First-principles data

Rb2OsF6 (I4/mmm) / DFT-r2SCAN / separation between the lowest conduction band and the next one of the same spin: 0.00 eV / m_h*: 18 mₑ / hole density-of-states effective mass: 12 mₑ / effective density of states in the valence band at 300 K: 1.1e+21 cm^-3 / splitting between the top valence band and the next same-spin band: 0.62 eV